Calculated properties

1. (100) face of Si0.5Ge0.5 with a dimer reconstruction of 2×1 periodicity and one chemisorbed hydrogen per dimer atom, recoil ejection of SiH from the surface, kick along the outward normal to the group SiH as a whole, which has 2 Si-Ge and 1 Si-Si bonds to the surface and whose Si lies 1.50 Å below the highest atom, 1.22 nm² cell at 0 K: r2SCAN meta-GGA mean Si-Ge bond length between it and the substrate before the kick 2.42 Å, length of its Si-Si bond to the surface (before the kick) 2.35 Å, Si-H bond length within the group before the kick 1.49 Å, sum of Bader charges over the group's atoms prior to recoil 0.20 e